| Compound | Symmetry | Functional | ε″ (interband, 3 eV) | ε″ (interband, 5 eV) |
|---|---|---|---|---|
| tetragonal MgIr₅Al₄ | No. 123 | r2SCAN | 12 | 7.6 |